First-principles data

Task: estimate the revPBE result for the (010) surface of monoclinic SnAlY2Si2 [C2/m, #12] (6.2 Å film).
Answer: density of states within about 0.2 eV of the Fermi level 0.529 states/eV per atom

Task: estimate the DFT-LDA result for monoclinic ordered PtGe0.5Si0.5 [P21/m, #11].
Answer: density of states within about 0.2 eV of the Fermi level 0.265 states/eV per atom

Q: What does GGA-PBEsol give for the (110) surface of TaNbC2 [P4/mmm] (4.5 Å film)?
A: The density of states within about 0.2 eV of the Fermi level is 0.393 states/eV per atom.

Q: What does GGA-PBEsol give for a slab model of the (111) surface of gold (about 9 Å thick, with Mo for the outermost Au) (remark: doubtful)?
A: The density of states within about 0.2 eV of the Fermi level is 0.751 states/eV per atom.

Task: estimate the DFT-LDA result for a slab model of the (110) surface of cobalt aluminide (about 8 Å thick, with Ga for the outermost Al).
Answer: density of states within about 0.2 eV of the Fermi level 0.721 states/eV per atom

Task: estimate the GGA-PBEsol result for the (11-20) surface of hexagonal Mo2WN3 [P-6m2, #187] (8.5 Å film).
Answer: density of states within about 0.2 eV of the Fermi level 0.583 states/eV per atom

Q: What does GGA-PBE give for the (111) surface of L12 Fe3Ni [Pm-3m] (6.0 Å film)?
A: The density of states within about 0.2 eV of the Fermi level is 1.142 states/eV per atom, the spin polarisation near the Fermi level is -55.71 % and the largest spin moment on one atom is 2.701 μB.

Task: estimate the PBE+rVV10L result for the (010) surface of orthorhombic PdTiSi2 [Pmn21, #31] (5.7 Å film) (remark: doubtful).
Answer: density of states within about 0.2 eV of the Fermi level 0.550 states/eV per atom

Task: estimate the PW91 result for a slab model of the (001) surface of aluminum arsenide (about 8 Å thick, with Ga for the outermost Al).
Answer: density of states within about 0.2 eV of the Fermi level 0.445 states/eV per atom

Task: estimate the GGA-PBEsol result for the (001) surface of orthorhombic palladium monogermanide (9.5 Å film).
Answer: density of states within about 0.2 eV of the Fermi level 0.520 states/eV per atom

Q: What does GGA-PBEsol give for the (10-10) surface of CoAgSb2 [P-3m1] (7.0 Å film)?
A: The density of states within about 0.2 eV of the Fermi level is 0.747 states/eV per atom.

Q: What does GGA-PBEsol give for the (10-10) surface of rhombohedral NiPd [R-3m, #166] (3.8 Å film)?
A: The density of states within about 0.2 eV of the Fermi level is 1.768 states/eV per atom, the spin polarisation near the Fermi level is -72.59 % and the largest spin moment on one atom is 0.951 μB.

Q: What does GGA-PBE give for the (110) surface of tetragonal Ru2TiTa [P4/mmm, #123] (6.6 Å film)?
A: The density of states within about 0.2 eV of the Fermi level is 0.782 states/eV per atom.

Q: What does GGA-PBE give for monoclinic GeSi3C [Cm, #8]?
A: The density of states within about 0.2 eV of the Fermi level is 0.042 states/eV per atom.

Q: What does AM05 give for rhombohedral PbTl [R-3m, #166]?
A: The density of states within about 0.2 eV of the Fermi level is 0.427 states/eV per atom and the mean Fermi velocity is 12.15 10⁵ m/s.

Task: estimate the PBE+D3(BJ) result for a sheet of NbWS3Se [Cm] (2 layers).
Answer: density of states within about 0.2 eV of the Fermi level 0.474 states/eV per atom